DFT results

Compound  Symmetry  Functional  Result
Li₄OBr₂  I4/mmm  r²SCAN+D3(BJ)-ATM  static dielectric constant 11.7
CsSnCl₃  I4/mcm  DFT-PBEsol  hole mass (harmonic mean over directions) 0.101 m_e
HgCdS₂  Cm  DFT-HSE06  formation energy -0.52 eV/atom
Hg₃ZnSe₃Te  R3m  optPBE-vdW  formation energy -0.23 eV/atom